Computed values

Sb (Pm-3m, No. 221) by PET-MAD-S 1.6 (machine-learned potential) → bulk elastic modulus 53 GPa [lab value: Sb (R-3m): bulk modulus 38.3 GPa (298 K)]
InSc4N5 (R-3m) by PET-OMAD-S (machine-learned potential) → bulk elastic modulus 197 GPa
Nb2Ti2CN3 (Cmmm) by DFT (PBEsol) → calculated density 6.896 g/cm³, average nearest-neighbor distance 2.137 Å, lattice constant a 6.103 Å, b 8.659 Å, lattice constant c 3.058 Å, average Ti-site bond length (6 nearest neighbors) 2.162 Å
CuMnTaO4 (P4322, No. 95) by DFT (r2SCAN) → total magnetic moment per atom 0.0 Bohr magnetons per atom